{"formula": "thermal ALD of TaN on N-terminated ε-TaN(10-11) from Ta(N(CH3)2)5, then NH3", "case": "doses: 10 Pa for 2 s then 100 Pa for 10 s, with 5 s purges", "xc": "a mean-field microkinetic model on optB88-vdW//rev-vdW-DF2 (worse than guessing on published processes)", "remark": "this model missed its lab check; the model lacks some of a nitride's states, so a lack of growth may be false; the model has no sink for the precursor's carbon, so any that stays limits growth; no growth of TaN, with solid C favoured; that may be false, as this functional puts deposition too far uphill", "net N growth per cycle (200 °C) [atoms/nm²]": 0.00, "net Ta growth per cycle (200 °C) [atoms/nm²]": 0.00, "net N growth per cycle (300 °C) [atoms/nm²]": 0.013, "net Ta growth per cycle (300 °C) [atoms/nm²]": 0.0076}